Calculated properties

With vdW-DF3-opt1, we obtain for Ti5Sn3 in P6_3/mcm, #193 a density of states within about 0.4 eV of the Fermi energy of 0.964 states/eV per atom.
With r²SCAN+SOC, we obtain for a neutral Mg-on-Pt antisite (site 5 of 5) in Mg3ScPt12 in P4/mmm (32-atom cell) a density of states within about 0.4 eV of the Fermi energy of 0.659 states/eV per atom.
Calculations on a neutral As vacancy (site 1 of 2) in Ga4N3As in Pm (32-atom cell) with hybrid DFT (HSE06) yield a density of states within about 0.4 eV of the Fermi energy of 0.052 states/eV per atom.
With DFT (PBEsol), we obtain for a neutral Co-on-Fe antisite defect (CoFe) (site 1 of 2) in Fe3Co4 in I4/mmm, #139 (35 atoms per supercell) a density of states within about 0.4 eV of the Fermi energy of 0.851 states/eV per atom, a spin polarization near EF of -58.85 %, a M_tot per cell of 72.97 μ_B and a maximum spin magnetic moment on a single atom of 2.722 μ_B.
Calculations on a Cu-for-Zn substitution (CuZn) in TiNbZn4 in F-43m, #216 (substituted fraction x = 1/16) with DFT (r2SCAN) (remark: doubtful: the cells may be in different spin or electronic states, so their differences needn't come from the stated change) yield a density of states within about 0.4 eV of the Fermi energy of 0.609 states/eV per atom.
Calculations on ZrNbAl4 in F-43m, #216 with DFT (PBEsol) yield a density of states within about 0.4 eV of the Fermi energy of 0.424 states/eV per atom.
Calculations on a neutral native O interstitial (O(i)) in Ba3Zr2O6 in I4/mmm, #139 (33 atoms per supercell) with DFT (PBEsol) (remark: doubtful: the average over energy may be far from the value at the Fermi level itself, and can even change the other way) yield a density of states within about 0.4 eV of the Fermi energy of 0.174 states/eV per atom.
Calculations on Ti8MnWCo2 in C2/m, #12 with DFT (r2SCAN) yield a density of states within about 0.4 eV of the Fermi energy of 1.202 states/eV per atom.
With DFT (r2SCAN), we obtain for Sc3InO in R-3m, #166 a density of states within about 0.4 eV of the Fermi energy of 0.691 states/eV per atom.
Calculations on Fe substituting for Mn in YMn4Al8 in I4/mmm (12.5% Fe) with DFT-LDA yield a density of states within about 0.4 eV of the Fermi energy of 0.774 states/eV per atom, a spin polarization near EF of -8.95 %, a M_tot per cell of 14.54 μ_B and a maximum spin magnetic moment on a single atom of 2.002 μ_B.
Calculations on La2Pd2In in P4/mbm, #127 with DFT (r2SCAN) yield a density of states within about 0.4 eV of the Fermi energy of 0.623 states/eV per atom.
Calculations on a Pt-for-Nb substitution (PtNb) in C15 NbCr2 in Fd-3m, #227 (substituted fraction x = 1/8) with DFT (PBEsol) yield a density of states within about 0.4 eV of the Fermi energy of 1.074 states/eV per atom.